Calculated properties

Task: estimate the DFT-PBEsol result for the band of the O-H stretch of OH bonded to Sn (3 modes per cell) at the reacting site before the step Sn-O-H* + HfCl4 → Sn-O-HfCl3* + HCl (earlier: SnCl4 binds at O-H and loses Cl as HCl, then H2O replaces the grafted group's Cl with OH, releasing HCl (three times)) on hydroxylated α-cristobalite SiO2(101) (single silanols, 4.9 OH/nm²) (slab model with a cell area of 1.6 nm²).
Answer: mean bond length ⟨r⟩ of the stretching bonds 0.975 angstrom